Simulation summary

According to r2SCAN, an extra Bi atom in hydrogenated amorphous silicon carbonitride (SiCN:H) with 39% H (charge +1, mean over cells' lowest sites) (remark: the glass is a bond-switching model) has a Bader charge of Bi of 0.73 e and a net spin moment of 0 μB.